First-principles data

initially bare α-quartz SiO2(0001), closed by siloxane bridges, after replacing 4.9 O per nm² by 2 Cl each, 1.44 nm² cell by RPBE//r2SCAN+rVV10 (remark: a rebuilt layer, which a real surface needn't reach) -> modification-induced vacuum level shift, measured against the potential deep inside the slab 0.12 eV
MgO in Fm-3m, Pb on Mg's site, charge 0, atom: O with 5 Mg at 1.95 to 2.16 Å and 1 Pb at 2.34 Å, 2.3 Å from the defect by HSE06 ΔSCF on r2SCAN geometries (remark: such values missed their lab check) -> O 1s BE shift vs. pristine crystal -0.54 eV
amorphous Si40C44H60 (SiC:H, [H] = 42 at.%), reaction Si-C + HCl → Si-Cl + H-C of one molecule with one Si-C bond, averaged over 3 representative bonds by PBE0-D3(BJ) on r2SCAN+rVV10 geometries (remark: barely checked against measurements; the glass is a bond-switching model; probably about 0.2 eV too low, to judge by coupled cluster on molecules; many such bonds gave no path; at some sites a higher saddle may lie on the way) -> reaction barrier measured from the free molecule and the empty glass 2.50 eV, E_act with respect to the molecule's most favorable state next to the bond 1.70 eV
rock salt-type GaN:Be,Zr (16.7% Be, 16.7% Zr, relative to all cations), fully relaxed, single Ga32Be8Zr8N48 SQS by HSE06 on r2SCAN+rVV10 geometries (remark: the same calculation in r2SCAN+rVV10 missed its lab check) -> relative energy with respect to the wurtzite phase 584.4 meV per formula unit
bare Cu(100) following fluorine adsorption, 7.9 × 10¹⁴ cm⁻² F added, removal of one surface atom as CuF(g), 1.01 nm² supercell by RPBE//r2SCAN+rVV10 (remark: not checked against measurements; an upper bound) -> removal energy at the easiest site found, with any ligands taken from the surface 2.13 eV
ordered Hf0.5Zr0.5O2 in P-1, W_Zr, atomically ordered alloy by DFT (r2SCAN) (remark: the spin is unsure) -> unpaired electron count at charge -2 0.0, unpaired electron count at charge -3 1
*CH3CH(CH3)OH → *CH3CH(CH2)OH + *H on N(CH3)2*-precovered Mo(110), 4.5 N(CH3)2* nm⁻², supercell area of 1.12 nm² by rev-vdW-DF2 (remark: the layer rearranges into a higher form than its reference, and a lower one may exist) -> breaking C-H bond distance at the TS 1.46 Å, ν_imag of the transition state (magnitude, slab frozen) 1100 cm-1, net Bader charge on the adsorbate in the activated complex -0.38 e, ZPVE correction to the forward barrier height -0.15 eV
Si3H8 on dmap-precovered Ni/Si-terminated NiSi(111) (1.9 dmap/nm²), 1.54 nm² cell, dmap: 1-dimethylamino-2-propoxide by rev-vdW-DF2 (remark: an adsorbed state may be short-lived; it may split as it lands; the layer has a lower arrangement that the search missed) -> longest Si-H bond length in the adsorbate 1.50 Å, intra-adsorbate Si–Si bond length 2.35 Å
wurtzite GaN in P63mc, F on N's site next to Fe on Ga's site, charge +1, spin 2, about Cs symmetry, nucleus: Ga with 4 N at 1.94 to 1.96 Å, 2.88 Å from the atom with the most spin, mean of 2 alike by PBEsol on HSE06 geometries -> ⁶⁹Ga quadrupole coupling constant 2.74 MHz, Voronoi atomic spin population ρ 0.004 electrons
surface reaction (CH3)2NNH2(ads) → N(CH3)2(ads) + NH2(ads) on NH-covered Ru(0001) (9.8 NH per nm²), supercell area of 1.02 nm² by harmonic transition-state theory on RPBE//rev-vdW-DF2 (remark: the layer rearranges into a higher form than its reference, and a lower one may exist; any barrier to entering the layer is left out; may be too fast, as any rise to the separated fragments isn't counted) -> log₁₀ of the reaction probability per gas-surface collision at 300 °C, without blocking by the layer -21.1
gaseous S(NEt2)2, name: bis(diethylamido)sulfur by G0W0@ωB97X-D3(BJ)//ωB97X-D3(BJ) -> binding energy of the occupied level numbered 7 from the HOMO, degenerate sets counted once 12.4 eV, binding energy of the occupied level numbered 8 from the HOMO, degenerate sets counted once 13.1 eV, binding energy of the occupied level numbered 9 from the HOMO, degenerate sets counted once 13.3 eV, binding energy of the occupied level numbered 10 from the HOMO, degenerate sets counted once 14.1 eV, binding energy of the occupied level numbered 11 from the HOMO, degenerate sets counted once 14.3 eV, binding energy of the occupied level numbered 12 from the HOMO, degenerate sets counted once 14.8 eV
diamond cubic Si in Fd-3m, Ga on Si's site next to interstitial Co, charge 0, spin 1, about C3v symmetry, nucleus: Si with 4 Si at 2.36 to 2.39 Å and 1 Co at 2.75 Å, 2.75 Å from the atom with the most spin, mean of 3 alike by r2SCAN on HSE06 geometries -> Voronoi atomic spin population ρ -0.006 electrons
amorphous In-Ga oxide (In:Ga = 2:1), O atom (bonded to 3 In and 1 Ga at 2.03 to 2.65 Å), defect-free, quenched sample 3 by DFT (r2SCAN) (remark: such values missed their lab check; a learned potential made the glass) -> NQCC C_Q for ¹⁷O 4.20 MHz, quadrupolar asymmetry 0.25
Al2SeTe2 monolayer, α-In2Se3 structure, tellurium-aluminum-selenium-aluminum-tellurium from the bottom, in a form with sixfold metals and the middle anion off-centre, on its own relaxed lattice by DFT-PBEsol (remark: not checked against measurements; the gap closes away from the polar form, so it's sensitive to the k-mesh) -> energy relative to the polar phase 124.76 meV per 5-atom cell
single CuInP2S6-type layer of CuAlP2S6, zero-polarization structure, full cell relaxation by DFT (r2SCAN) (remark: not checked against measurements) -> relative energy (polar phase taken as zero) 193.09 meV per 10-atom cell
Rh in Fm-3m, cleavage through a sheet of Bi on Rh sites in the (111) plane, 4.0 Bi per nm² or 1 per 4 primitive cells of the plane, neutral cell, cut between atomic planes 2.19 Å apart, with Bi on the relaxed surface after cleaving by DFT (r2SCAN) -> q_Bader(Bi) 0.50 e, minimum Bi-Rh distance 2.797 Å, signed perpendicular distance Δz of Bi above the outermost atom of the host 0.78 Å
a single Ta adatom at an A step (with a square microfacet) of Os(0001) by DFT-PBEsol -> ΔE(terrace → step foot) -1.609 eV
a-InGaZnO (In:Ga:Zn = 1:4:1), Ga atom (bonded to 6 O at 1.92 to 2.26 Å), defect-free, melt-quenched sample 8 by DFT (r2SCAN) (remark: such values missed their lab check; a learned potential made the glass) -> gallium-71 quadrupolar coupling C_Q 20.6 MHz, quadrupolar asymmetry 0.41
vanadium on W's site in free-standing monolayer WSi2N4 by r2SCAN+rVV10 -> most stable charge state for E_F at midgap -1 e
fluorinated monoclinic HfO2(-111), with 18.3 F per nm², after adding 3.1 HF per nm², one impact of a neutral 25 eV Ar atom, polar angle 0°, aim 0.1 Å from highest Hf, trajectory clearing F at 1.7 Å above the top by 0.82 Å and Hf at the top by 0.10 Å, T_slab = 0 K by PBEsol molecular dynamics (remark: not checked against measurements; one trajectory, not a mean) -> kinetic energy retained by the reflected argon 6.00 eV, kinetic energy of reflected argon normalised to its impact energy (E/E_0) 24.0 %
wurtzite AlN in P63mc, Mn_Al, charge -1, spin 5/2, about C3v symmetry, nucleus: N with 3 Al at 1.84 to 1.85 Å and 1 Mn at 2.06 Å, 2.06 Å from the atom with the most spin, mean of 3 alike by DD-PBE0 on HSE06 geometries -> isotropic hyperfine parameter A_iso of ¹⁴N 0.75 MHz, nitrogen-14 anisotropic hyperfine parameter (A∥ − a)/2 0.23 MHz, ¹⁴N nuclear quadrupole coupling constant 0.15 MHz, Voronoi atomic spin population ρ 0.071 electrons
ScF3(100), fivefold site, ligand transfer F* + AlCl(CH3)2 → CH3* + AlFCl(CH3), which hands CH3 to a top Sc atom (originally bonded to 5 F; already with 2 CH3 in place of as many F), 1.62 nm² supercell by r2SCAN+rVV10 (remark: this method missed its lab check on barriers; a lower path may exist) -> activation barrier relative to the adsorbed state 2.70 eV, transition-state energy relative to the separated reactants 0.22 eV
the product complex of the gas-phase ligand exchange WH3Cl3 + AlH3 → WH4Cl2 + AlH2Cl, singlet by ωB97X-D3(BJ) -> Al–Cl separation for the bond created by the reaction 2.10 Å, bond order (Mayer) of the Al–Cl bond formed on going from reactants to products 1.20
gaseous AlH3(thf), name: trihydrido(tetrahydrofuran)aluminium by G0W0@ωB97X-D3(BJ)//ωB97X-D3(BJ) -> binding energy of the occupied level numbered 1 from the HOMO, degenerate sets counted once 10.1 eV